According to DFT (LDA), Sr3Ca2O5 in C2/m (remark: doubtful) has an electron effective mass of 0.51 m0.
At the vdW-DF-C09 level, the (001) surface of manganosite (MnO) (slab thickness = 17.4 Å) (remark: not the ground state) shows a magnetic moment per atom of 2.27 μ_B/atom.
At the DFT-PBEsol level, Sn_In (site 1 of 2) in ordered In0.4Ga0.6N in R3m, No. 160 (doped with 12.5% tin) shows a length of lattice vector a of 3.312 Å, a unit cell dimension c of 41.06 Å, an average bond length at the dopant site (4 nearest neighbors) of 2.057 Å and a lattice volume change on a per-atom basis of 0.152 %.
At the DFT-PBEsol level, Zr_Hf (4-fold site) in Hf3Ge2 in P4/mbm, No. 127 (doped with 16.7% zirconium) shows a density of states within about 0.4 eV of the Fermi energy of 0.633 states/eV per atom.